Calculations on S(W)× (site 3 of 3) in NbW3S7Se (P3m1) (supercell of 36 atoms) with rev-vdW-DF2 (remark: doubtful: the average over energy may be far from the value at the Fermi level itself, and can even change the other way) yield a density of states within about 0.4 eV of the Fermi level of 0.276 states/eV per atom. With PBE, we obtain for a slab cut parallel to the (11-20) plane of Co-Ag compound CoAg (approximately 8 Å thick, {110} in cubic notation, with palladium replacing the outermost silver) a mean distance to the nearest neighbour of 2.510 Å, a height between the outermost atoms of 6.833 Å and a distance from a replaced site to the nearest atom of the rest of the film of 2.676 Å. With r²SCAN+rVV10, we obtain for the (11-20) surface of Tl2VCS (P-6m2) (3.4 Å slab) an ionization energy of 3.7 eV. Calculations on HfCo2Si (P4/mmm) with PET-OMat-S (machine-learned potential) yield an elastic constant C44 of 71.28 GPa, a Poisson's ratio (Hill average) of 0.340, a longitudinal speed of sound in a polycrystal of 5.088 km/s, a transverse speed of sound in a polycrystal of 2.508 km/s and an elastic Debye temperature of 357.1 K. Calculations on the (0001) surface of Y2O3 (yttrium oxide) (R-3c) (5.0 Å slab) with PBEsol yield an ionization energy of 3.4 eV. Calculations on the (100) surface of CSi2 (Imma) (7.7 Å film) with PBE (remark: doubtful: it includes the strain energy of another functional's geometry) yield a surface energy of 1.1 J/m². Calculations on the (11-20) surface of TiAlN2 (titanium aluminum nitride) (P3m1) (9.5 Å slab) with r²SCAN yield a density of states within about 0.2 eV of the Fermi level of 0.304 states/eV per atom. With PBEsol, we obtain for ScAlIn2O6 (R3) a volume of 11 Å³ per atom. Calculations on Si(Hf)× in Hf3Si3N8 (R3) (supercell of 28 atoms) with HSE06@PBE yield a calculated widest gap near the Fermi level of 3.752 eV and a calculated gap between filled and empty levels of 3.752 eV. Calculations on BeAl2O4 (beryllium aluminum oxide) (P2_1/m) with MACE-MPA-0 (machine-learned potential) yield an elastic Debye temperature of 740.9 K. Measurements on BeAl2O4 (olivine, Pnma) find a Debye temperature of 1072.1 K (298 K, from elastic constants, ultrasonic pulse). With r²SCAN, we obtain for the (11-20) surface of InGaAlAs3 (indium gallium aluminum arsenide) (P3m1) (8.3 Å slab) an electron affinity of 3.9 eV. With PBE, we obtain for the (100) surface of NbAs (niobium arsenide) (I4_1md) (6.9 Å slab) a work function of 4.6 eV.